Computed values

With GFN1-xTB (tight binding), we obtain for orthorhombic Al3Ga3P2As4 (Pmn2_1) (2/2 superlattice) a B0 of 64 GPa.

Calculations on tetragonal NiAuZn2 (P4/mmm) with DFT-PBEsol yield an electronic density of states near the Fermi level (within about 0.4 eV) of 0.383 states/eV per atom.

Calculations on tetragonal Mg2CdAsP (P-4m2) (2/2 superlattice) with DFT-PBEsol yield a cell volume per atom of 20.3 Å^3/atom.

Calculations on YScIn (P3m1) (4 + 4 superlattice) with AM05 (remark: doubtful) yield an electronic density of states near the Fermi level (within about 0.4 eV) of 1.123 states/eV per atom.